First-principles data

Q: What does r2SCAN give for BaPdSiGe2 (space group I4mm)?
A: The average volume per atom is 21.1 Å^3/atom.